Computed values

1. Au2 Bi6 Pd1 in P21/c, No. 14: r2SCAN+rVV10 electronic density of states N(EF) with SO coupling 0.50 per eV per atom
2. Cl8 Cu3 Os1 in C222, No. 21: r²SCAN electronic density of states N(EF) with SO coupling 0.35 per eV per atom, cohesive energy Ec including the spin-orbit interaction 3.12 eV atom⁻¹
3. ThPuTe6 in Amm2: r2SCAN+rVV10 electronic density of states N(EF) with SO coupling 0.34 per eV per atom
4. Au4 Ca1 Ga3 Sr2 in P-4m2, No. 115: r²SCAN electronic density of states N(EF) with SO coupling 0.49 per eV per atom
5. Cu1 Ir1 S4 in P21/c, No. 14: r²SCAN electronic density of states N(EF) with SO coupling 0.19 per eV per atom, cohesive energy Ec including the spin-orbit interaction 4.00 eV atom⁻¹
6. Hf1 Ir1 V1 in Imma, No. 74: r²SCAN electronic density of states N(EF) with SO coupling 0.57 per eV per atom, cohesive energy Ec including the spin-orbit interaction 6.47 eV atom⁻¹
7. Nb6 Sb1 Ta1 in Pm-3, No. 200: r²SCAN electronic density of states N(EF) with SO coupling 0.44 per eV per atom
8. Ag4 Au4 Ca1 in I4/mmm, No. 139: r²SCAN electronic density of states N(EF) with SO coupling 0.32 per eV per atom
9. Re8 Sc5 Si12 in Amm2, No. 38: r²SCAN electronic density of states N(EF) with SO coupling 0.24 per eV per atom
10. Fe1 Ni2 Te6 in C2/m, No. 12: r2SCAN+rVV10 electronic density of states N(EF) with SO coupling 0.42 per eV per atom
11. O6 Rh1 Sb2 in P42/mnm, No. 136: r²SCAN electronic density of states N(EF) with SO coupling 0.22 per eV per atom
12. HfTi5In7 in Imm2: r²SCAN electronic density of states N(EF) with SO coupling 0.59 per eV per atom
13. Ag3 Au1 Ga4 La2 in P-4m2, No. 115: r²SCAN electronic density of states N(EF) with SO coupling 0.59 per eV per atom
14. WMo2Cr3 in Cmmm: r²SCAN electronic density of states N(EF) with SO coupling 0.46 per eV per atom
15. Ba1 Rh1 Sb1 in P213, No. 198: r2SCAN+rVV10 electronic density of states N(EF) with SO coupling 0.25 per eV per atom
16. Zr2PtP in P21/m: r²SCAN electronic density of states N(EF) with SO coupling 0.43 per eV per atom, cohesive energy Ec including the spin-orbit interaction 6.22 eV atom⁻¹
17. Au4 Ca1 Sr3 in Im-3m, No. 229: r²SCAN electronic density of states N(EF) with SO coupling 0.67 per eV per atom
18. Sr3Ca2Ir in C2/c: r2SCAN+rVV10 electronic density of states N(EF) with SO coupling 0.66 per eV per atom
19. Ag3 Bi1 Br2 Cl6 in C2/m, No. 12: r2SCAN+rVV10 electronic density of states N(EF) with SO coupling 0.33 per eV per atom
20. Cu1 Pt1 Zn1 in P3m1, No. 156: r²SCAN electronic density of states N(EF) with SO coupling 0.25 per eV per atom, cohesive energy Ec including the spin-orbit interaction 3.83 eV atom⁻¹
21. Ge2 Np1 Se6 Tl3 in C2/m, No. 12: r2SCAN+rVV10 electronic density of states N(EF) with SO coupling 0.44 per eV per atom
22. Sc3 Te2 in Pnma, No. 62: r²SCAN electronic density of states N(EF) with SO coupling 0.42 per eV per atom
23. Bi1 Mn2 O8 Pt1 in Cmmm, No. 65: r2SCAN+U electronic density of states N(EF) with SO coupling 0.09 per eV per atom
24. Hf2 Zn1 in I4/mmm, No. 139: r²SCAN electronic density of states N(EF) with SO coupling 0.68 per eV per atom, cohesive energy Ec including the spin-orbit interaction 4.71 eV atom⁻¹
25. Mn4 Sb3 Sn1 in P-6m2, No. 187: r²SCAN electronic density of states N(EF) with SO coupling 0.37 per eV per atom
26. Al2 Au1 Sc1 in P4/mmm, No. 123: r²SCAN electronic density of states N(EF) with SO coupling 0.34 per eV per atom
27. N1 Nb2 Pt1 in Cmcm, No. 63: r²SCAN electronic density of states N(EF) with SO coupling 0.45 per eV per atom, cohesive energy Ec including the spin-orbit interaction 6.63 eV atom⁻¹
28. Cu1 Pd4 Sb2 in P4/mmm, No. 123: r²SCAN electronic density of states N(EF) with SO coupling 0.46 per eV per atom
29. Sc4InSbO in Cmcm: r²SCAN electronic density of states N(EF) with SO coupling 0.52 per eV per atom
30. Ru3PtGa4 in Pmmm: r²SCAN electronic density of states N(EF) with SO coupling 0.35 per eV per atom
31. Cu9 O48 Ta16 in Fmmm, No. 69: r²SCAN electronic density of states N(EF) with SO coupling 0.20 per eV per atom, cohesive energy Ec including the spin-orbit interaction 6.53 eV atom⁻¹
32. Pu2ClF4 in R-3m: r²SCAN electronic density of states N(EF) with SO coupling 1.26 per eV per atom